First-principles data

hexagonal BaH5B (No. 186), wavelength: 1064 by at 1064 nm, r2SCAN carried to HSE06's gap by Miller's rule → largest effective nonlinear optical coefficient d_eff under phase matching at 1064 nm 0.44 pm/V, nonlinear optical figure of merit d²/n³ for phase matching at 1064 nm 0.03 pm²/V², d_powder(1064 nm) 1.32 pm/V, d_max at 1064 nm for E(2ω) ∥ E(ω) 3.22 pm/V
tetragonal Bi3TlLi2F16 (No. 81), wavelength: 1064 by at 1064 nm, r2SCAN carried to HSE06's gap by Miller's rule → largest effective nonlinear optical coefficient d_eff under phase matching at 1064 nm 6.24 pm/V, nonlinear optical figure of merit d²/n³ for phase matching at 1064 nm 8.78 pm²/V², d_powder(1064 nm) 5.53 pm/V, d_max at 1064 nm for E(2ω) ∥ E(ω) 7.56 pm/V
Li2CaTiO4 (I-42m), wavelength: 1064 by at 1064 nm, r2SCAN carried to HSE06's gap by Miller's rule → largest effective nonlinear optical coefficient d_eff under phase matching at 1064 nm 0.00 pm/V, nonlinear optical figure of merit d²/n³ for phase matching at 1064 nm 0.00 pm²/V², d_powder(1064 nm) 2.98 pm/V, d_max at 1064 nm for E(2ω) ∥ E(ω) 4.07 pm/V
tetragonal CdLiPS4 (No. 82), wavelength: 1064 by at 1064 nm, r2SCAN carried to HSE06's gap by Miller's rule → largest effective nonlinear optical coefficient d_eff under phase matching at 1064 nm 0.00 pm/V, nonlinear optical figure of merit d²/n³ for phase matching at 1064 nm 0.00 pm²/V², d_powder(1064 nm) 8.72 pm/V, d_max at 1064 nm for E(2ω) ∥ E(ω) 11.92 pm/V
hexagonal KHgCO3F (No. 174), wavelength: 1064 by at 1064 nm, r2SCAN carried to HSE06's gap by Miller's rule → largest effective nonlinear optical coefficient d_eff under phase matching at 1064 nm 5.29 pm/V, nonlinear optical figure of merit d²/n³ for phase matching at 1064 nm 5.83 pm²/V², d_powder(1064 nm) 4.48 pm/V, d_max at 1064 nm for E(2ω) ∥ E(ω) 6.49 pm/V